Calculated properties

## B1 Be2 F2 K1 O3 [R32], neutral B-site vacancy (V_B), relative to the pure elements, supercell of 36 atoms
r2SCAN+rVV10 results
remark: doubtful: it includes the strain energy of another functional's geometry
energy of formation: 11.6 eV

## N4 Ti3 W1 [P-3m1], neutral Ti-site vacancy (V_Ti) (site 2 of 2), relative to the pure elements, supercell of 32 atoms
PET-OMat-S (machine-learned potential) results
energy of formation: 2.8 eV

## LaRhSi3 [I4mm], neutral Si interstitial, 25-atom cell, from the pure elements
PET-OMAD-S (machine-learned potential) results
energy of formation: 2.0 eV

## Sb2 Se2 Te1 [R3m], neutral interstitial Sb (Sb_i), relative to the pure elements, supercell of 35 atoms
optB88-vdW results
remark: doubtful: it includes the strain energy of another functional's geometry
energy of formation: 3.6 eV

## ordered In0.375Ga0.625As [Amm2], neutral antisite In on the As sublattice (In_As) (site 1 of 5), relative to the pure elements, supercell of 32 atoms
DFT-PBEsol results
remark: doubtful: it includes the strain energy of another functional's geometry
energy of formation: 2.2 eV

## Al2 Ga1 N3 [Cmc2_1], neutral N-site vacancy (V_N) (next to 4 Al), relative to the pure elements, supercell of 24 atoms
PBE+D3(BJ) results
remark: doubtful: it includes the strain energy of another functional's geometry
energy of formation: 6.0 eV

## As3 Be2 P1 Si2 [Pm], neutral antisite Be on the As sublattice (Be_As) (site 1 of 3), relative to the pure elements, supercell of 32 atoms
MACE-MPA-0 (machine-learned potential) results
energy of formation: 3.0 eV

## lithium chloride [Immm], neutral Cl-site vacancy (V_Cl), biaxially strained by +1.6% in the (110) plane, supercell of 32 atoms, chlorine-rich
SevenNet-l3i5 (machine-learned potential) results
energy of formation: 2.9 eV

## S1 Se1 W1, neutral Se-site vacancy (V_Se) in a sheet, relative to the pure elements, supercell of 36 atoms
r2SCAN+D3(BJ)-ATM results
energy of formation: 2.6 eV

## ordered NbS1.5Te0.5 [P3m1], neutral Te-site vacancy (V_Te), relative to the pure elements, supercell of 24 atoms
PBE+D3(BJ) results
energy of formation: 1.5 eV

## C1 Ge1 Si2 [R3m], neutral C-site vacancy (V_C), relative to the pure elements, supercell of 28 atoms
DFT (LDA) results
remark: doubtful: it includes the strain energy of another functional's geometry
energy of formation: -1.2 eV

## MoSeTe [Cm], neutral Te vacancy (site 4 of 4), 24-atom cell, from the pure elements
rev-vdW-DF2 results
energy of formation: 2.7 eV

## trivanadium tetrasulfide [P6_3/m], neutral S-site vacancy (v_S) (6-fold site), 28-atom cell, S-rich growth conditions
PW91 results
remark: doubtful: it includes the strain energy of another functional's geometry
energy of formation: 2.5 eV

## Mg3Sb2 [P-3m1], neutral Sb vacancy, 30-atom cell, Sb-rich
MACE-MPA-0 (machine-learned potential) results
energy of formation: 2.1 eV

## C2 Ge1 Si2 Sn1 [P3m1], neutral C-site vacancy (V_C) (next to 1 Si), relative to the pure elements, supercell of 24 atoms
DFT-r2SCAN results
energy of formation: 1.2 eV

## GaAl5P6 [P1], neutral Ga-on-Al antisite (site 3 of 5), 48-atom cell, from the pure elements
DFT-PBEsol results
energy of formation: 0.4 eV